oxygen vacancy with added hydrogen and fluorine near the interface between amorphous SiO2 and amorphous InGaZnO4 (model 2), 3.2 Å into the amorphous InGaZnO4 from interface 1 | r2SCAN meta-GGA (remark: one site in one model; a nearby site is lower; a lower state of another sort isn't counted; a lower structure may be missing; not checked against measurements) | binding energy (positive if bound) relative to a free H atom and a free F atom (charge +2 before and after): 8.51 eV | binding energy (positive if bound) relative to a free H atom and a free F atom (Fermi level at the VBM of amorphous InGaZnO4): 8.51 eV | binding energy (positive if bound) relative to a free H atom and a free F atom (Fermi level at mid-gap of amorphous InGaZnO4): 8.51 eV
single oxygen vacancy co-decorated with H and F near the amorphous Al2O3/amorphous InGaZnO4 heterointerface, 1.2 Å into the amorphous Al2O3 from interface 1 | HISS (remark: one site in one model; includes a wider rearrangement of the stack; a lower structure may be missing; not checked against measurements) | binding energy (positive if bound) relative to a free H atom and a free F atom (charge +2 before and after): 7.13 eV | binding energy (positive if bound) relative to a free H atom and a free F atom (Fermi level at the VBM of amorphous InGaZnO4): 7.13 eV | binding energy (positive if bound) relative to a free H atom and a free F atom (Fermi level at mid-gap of amorphous InGaZnO4): 7.13 eV | binding energy (positive if bound) relative to a free H atom and a free F atom (Fermi level at the CBM of amorphous InGaZnO4): 7.13 eV